Simulation summary

| compound | symmetry | case | theory | remark | result |
|---|---|---|---|---|---|
| CuZn2AlSe4 | I-42m, #121 | copper antisite on the zinc site | r2SCAN with HSE06 band edges | - | unpaired-electron count n_unp at a net charge of 0 1; unpaired-electron count n_unp at a net charge of -1 0.00 |
| 2H-CuAlO2 | - | aluminum vacancy | r2SCAN with HSE06 band edges | further charges may be stable | unpaired-electron count n_unp at a net charge of -2 1; unpaired-electron count n_unp at a net charge of -3 0.00 |
| KNaLaNbO5 | P4/nmm, #129 | potassium vacancy | r2SCAN with HSE06 band edges | further charges may be stable | unpaired-electron count n_unp at a net charge of 0 1; unpaired-electron count n_unp at a net charge of -1 0.00 |
| BaLa2ZnO5 | I4/mcm, #140 | lanthanum antisite on the barium site | r2SCAN with HSE06 band edges | further charges may be stable | unpaired-electron count n_unp at a net charge of +1 0.00; unpaired-electron count n_unp at a net charge of 0 1 |